First-principles data

At the HSE06 level, the point defect Fe_Ga in β-gallium oxide [#12] (charge -1, spin 2, on the Ga site with 6 O at a mean 2.00 Å, about Cs symmetry, nucleus: Fe with 6 O at 2.01 to 2.22 Å, part of the defect and with the most spin) (remark: transition-metal guests' couplings missed their lab check; the orbital term is left out, and may be large) shows an A_iso(⁵⁷Fe) of -21.6 MHz and an anisotropic ⁵⁷Fe hyperfine coupling constant b (A∥ = a + 2b) of 5.70 MHz.